CuAuSn in F-43m, (110) surface, 8.6 Å film by GGA-PBEsol → surface energy 0.90 J/m²
cubic Bi₅Se₈ in F4̄3m, No. 216, (0 0 1) facet, 17.9-Å-thick slab by GGA-PBEsol → surface energy 0.16 J/m²
rhombohedral CrMn₃Te₈ in R3̄m, No. 166, freestanding sheet, 1 layer thick by HSE → calculated band gap 0.00 eV
rhombohedral RaGa₂Br₆ in R3, No. 146, freestanding sheet, 1 layer thick by mTASK → electron affinity 2.33 eV
CrB-type TiB, (1 0 0) facet, 9.8-Å-thick slab by rMS-RPBEl → density of states within about 0.2 eV of the Fermi level 0.480 states/eV per atom
In6AlP6As in R3m, Sn substituting for In (site 1 of 6), 1 in 18 by r2SCAN+D3(BJ) → calculated widest gap near the Fermi level 0.682 eV, calculated gap between filled and empty levels 0.000 eV
tetragonal LaRuNiGa₂ in P4/nmm, No. 129, neutral Ru on the Ga site (Ru_Ga) (5-fold site), 30-atom supercell, elemental reference states by r²SCAN → formation energy 1.70 eV
orthorhombic Zr₂Ti₃C₅ in Immm, No. 71, Sc incorporated on the Ti sublattice (Sc_Ti) (site 2 of 2), substituted fraction x = 1/15 by BEEF-vdW → density of states within about 0.4 eV of the Fermi level 0.172 states/eV per atom
cubic SrSiO₃ in Pm3̄m, No. 221, Ti incorporated on the Sr sublattice (Ti_Sr), substituted fraction x = 1/8 by GGA-PBEsol → substitution energy 4.11 eV
triclinic Hf₂Ta₃Mo₃C₈ in P1, No. 1, neutral Mo on the Ta site (Mo_Ta) (site 2 of 3), 32-atom supercell, elemental reference states by r2SCAN+D3(BJ)-ATM → formation energy 1.64 eV
tetragonal YInV₂O₈ in I4̄m2, No. 119, Nb incorporated on the vanadium sublattice (Nb_V) (site 2 of 2), substituted fraction x = 1/6 by r²SCAN (remark: doubtful) → substitution energy -0.13 eV
tetragonal CsNaHgTe₂ in I4̄m2, No. 119, (1 0 0) facet, 11.9-Å-thick slab by r²SCAN → electron affinity 3.51 eV
Zr3Ir in I-42m by LDA (remark: doubtful: it includes the strain energy of another functional's geometry) → formation energy -0.51 eV per atom
rhombohedral PtAu₃ in R3̄m, No. 166, (112̄0) facet, 4.3-Å-thick slab by r2SCAN+SOC (remark: doubtful: it includes the strain energy of another functional's geometry) → surface energy 1.47 J/m²
orthorhombic Ca₂Ag₃AlSn₄ in C222, No. 21, Pb incorporated on the Sn sublattice (Pb_Sn) (site 3 of 3), substituted fraction x = 1/12 by HISS → density of states within about 0.4 eV of the Fermi level 0.167 states/eV per atom
FeCo3Pd2 in P3m1, (11-20) surface, 6.5 Å film by LDA → work function 4.63 eV